First-principles data

SOGGA predicts that the Sb$_{Ir}$ defect in tetragonal Ti$_{3}$IrO (space group I4/mcm) (1 in 8) has an average DOS within approximately ±0.4 eV of the Fermi level of 0.829 states/eV per atom.

r2SCAN gives the Zr$_{La}$ defect in orthorhombic LaPd (space group Pnma) (25% Zr) an average DOS within approximately ±0.4 eV of the Fermi level of 0.744 states/eV per atom.

r2SCAN gives TiNi6Zn (space group P4/mmm) an average DOS within approximately ±0.4 eV of the Fermi level of 0.621 states/eV per atom, an electron spin polarization in an energy window around E$_{F}$ of -52.32 % and a maximum site-projected spin moment of 0.296 μB.

SG4 predicts that the Ni$_{Pt}$ defect (11-fold site) in β-Pt$_{2}$Si (5.56% Ni) has an average DOS within approximately ±0.4 eV of the Fermi level of 0.217 states/eV per atom.

optPBE-vdW predicts that the As$_{Sn}$ defect in trigonal Pd$_{6}$Sn$_{2}$P (space group P31m) (1 in 12) has an average DOS within approximately ±0.4 eV of the Fermi level of 0.300 states/eV per atom.

HSE06 predicts that Ge substituting for Ir in Nb3Ir (space group Pm-3n) (1 in 8) has an average DOS within approximately ±0.4 eV of the Fermi level of 0.516 states/eV per atom.

r2SCAN gives W substituting for Nb in Cr2TaNbC4 (space group R-3m) (1 in 4) an average DOS within approximately ±0.4 eV of the Fermi level of 0.354 states/eV per atom, an electron spin polarization in an energy window around E$_{F}$ of 22.63 % and a maximum site-projected spin moment of 2.369 μB.

r2SCAN gives the Sn$_{Fe}$[0] defect in rhombohedral MgFeSn$_{2}$O$_{6}$ (space group R3) (40-atom cell) (remark: doubtful) an average DOS within approximately ±0.4 eV of the Fermi level of 0.041 states/eV per atom.

HSE06 predicts that tetragonal Sc$_{12}$ZnIn$_{3}$ (space group P4/mmm) has an average DOS within approximately ±0.4 eV of the Fermi level of 1.155 states/eV per atom.

HSE12 predicts that a neutral O interstitial in PtPd8 (space group I4/mmm) (27-atom cell) has an average DOS within approximately ±0.4 eV of the Fermi level of 0.842 states/eV per atom.

r2SCAN+SOC predicts that alpha-Ta$_{2}$C (space group P$\bar{3}$m1) has an average DOS within approximately ±0.4 eV of the Fermi level of 0.208 states/eV per atom.

r2SCAN+D3(BJ) predicts that Ag2Te2S (space group P-1) has an average DOS within approximately ±0.4 eV of the Fermi level of 0.375 states/eV per atom.

PBEsol predicts that monoclinic Co$_{4}$SiGe$_{3}$ (space group Cm) has an average DOS within approximately ±0.4 eV of the Fermi level of 0.672 states/eV per atom and a mixing energy relative to CoGe and CoSi in the C2/m structure of 17.96 meV/atom.

r2SCAN+rVV10 predicts that the Ga$_{Mn}$[0] defect in orthorhombic MnAu$_{2}$Ga (space group Pmmm) (32-atom cell) has an average DOS within approximately ±0.4 eV of the Fermi level of 0.362 states/eV per atom, an electron spin polarization in an energy window around E$_{F}$ of -3.96 %, a total spin magnetic moment of the cell of 4.046 μB and a maximum site-projected spin moment of 4.232 μB.

optB88-vdW predicts that the Ir$_{Hf}$ defect (10-fold site) in tetragonal Hf$_{3}$Te$_{2}$ (space group I4/mmm) (1 in 15) has an average DOS within approximately ±0.4 eV of the Fermi level of 0.561 states/eV per atom.

optB88-vdW gives the Bi$_{Sb}$ defect in tetragonal YZrSb (space group I4/mmm) (1 in 10) an average DOS within approximately ±0.4 eV of the Fermi level of 0.934 states/eV per atom.

r2SCAN+SOC predicts that the As$_{P}$ defect (next to 3 Hf, 1 Sc and 2 Y) in monoclinic YScHf$_{2}$P$_{4}$ (space group P2/m) (1 in 16) has an average DOS within approximately ±0.4 eV of the Fermi level of 0.325 states/eV per atom.

vdW-DF predicts that the Hf$_{Nb}$ defect in cubic perovskite BaNbO$_{3}$ (space group Pm$\bar{3}$m) (1 in 8) has an average DOS within approximately ±0.4 eV of the Fermi level of 0.276 states/eV per atom.

LDA gives Cu substituting for Co in TaCoAl5 (space group P4/mmm) (1 in 4) an average DOS within approximately ±0.4 eV of the Fermi level of 0.491 states/eV per atom.

PBEsol+SOC predicts that Pt substituting for In in α′-Ag3In (space group Pm-3m) (1 in 8) has an average DOS within approximately ±0.4 eV of the Fermi level of 0.298 states/eV per atom.

HSE06 gives the V$_{Se}$[0] defect (next to 2 In and 1 Sn) in triclinic InSnSe$_{3}$ (space group P$\bar{1}$) (30-atom cell) (remark: doubtful: the average over energy may be far from the value at the Fermi level itself, and can even change the other way) an average DOS within approximately ±0.4 eV of the Fermi level of 0.104 states/eV per atom.

PBEsol gives Cd substituting for Mn (next to 4 Mn and 4 Si) in Mn3Si (space group Fm-3m) (1 in 24) (remark: doubtful) an average DOS within approximately ±0.4 eV of the Fermi level of 0.901 states/eV per atom, an electron spin polarization in an energy window around E$_{F}$ of 53.33 %, a total spin magnetic moment of the cell of 12.04 μB and a maximum site-projected spin moment of 2.265 μB.

SCAN+rVV10 gives La2Pt4Al3Si (space group P-4m2) an average DOS within approximately ±0.4 eV of the Fermi level of 0.545 states/eV per atom.

r2SCAN predicts that the V$_{Ti}$[0] defect (site 1 of 3) in orthorhombic Ti$_{5}$Ta$_{2}$Nb (space group Fmm2) (32-atom cell) has an average DOS within approximately ±0.4 eV of the Fermi level of 1.354 states/eV per atom.